DFT results

1. RuOF$_{4}$ adsorbed on the Ru(0001) surface precovered with 15.7 × 10^14 Zn atoms/cm², surface cell area 1.02 nm²: rev-vdW-DF2 (remark: an adsorbed state may be short-lived) nearest surface Zn distance from adsorbate F 2.05 Å, nearest surface Zn distance from adsorbate O 1.99 Å, d$_{max}$(Ru-F) within the adsorbate 2.03 Å, intra-adsorbate Ru–O bond length 1.92 Å